Computed values

| Compound | Case | Theory | Remark | Calculated change in Eg on adding as many holes to the undoped host in jellium [eV] | Upward shift of the absorption onset energy (pristine host, same hole density, uniform neutralising background) [eV] | Optical effective mass for the same hole doping modelled by a uniform neutralising background instead of dopants [m_e] | Bare plasma frequency ωp of the pristine host at equal hole density in a uniform neutralising background [eV] |
|---|---|---|---|---|---|---|---|
| InAs (F-43m) with Be replacing 3.7% of the In atoms (6.6×10²⁰ cm⁻³) | non-SOC calculation, ordered array of charge-neutral dopants, undoped r2SCAN+rVV10 cell parameters | LAK on r2SCAN geometries | the same calculation in HSE06 missed its lab check | 0.005 | 0.387 | 0.497 | 1.35 |